DFT results

reaction Rh(C2H4)2(acac)* → Rh(CH3C(O)CHC(CH2)O)(C2H4)2* + H* on Rh(111) precovered with 5.1 C2H5 per nm², 1.57 nm² cell, acac: acetylacetonate | r²SCAN+rVV10//rev-vdW-DF2 (remark: the same calculation in rev-vdW-DF2 missed its lab check on clean surfaces' barriers; the barrier may be too high, as the path starts above the reactants' lowest state; the slab's lower magnetic state isn't used) | activation barrier from the adsorbed reactant 1.30 eV | energy of the transition state relative to the gas-phase reactant 0.51 eV
reaction HCOOH* → HCO* + OH* on Ru(0001) precovered with 1.3 hfac per nm², 1.59 nm² cell, hfac: hexafluoroacetylacetonate | rev-vdW-DF2 (remark: this method missed its lab check on clean surfaces' barriers; an adsorbed state may be short-lived) | activation barrier from the adsorbed reactant 0.40 eV